Calculated properties

Crystal & System & Theory & Remark & Dopant or impurity segregation energy, bulk Ag substitutional site as zero (negative if trapped) [eV] \\
\hline
S solute atom at the [001] symmetric tilt Σ5 (310) grain boundary in face-centred cubic Ag & substituting for Ag 2.4 Å from the boundary plane, one solute atom per 1.07 nm² & r2SCAN meta-GGA & this method missed its lab check & -0.15 \\